Calculated properties

Compound & Space group & Functional & I_on (n-type FET) [μA/μm] \\
\hline
orthorhombic strontium metavanadate & Pnma, #62 & DEVSIM, from AMSET on HSE06's bands & 31 \\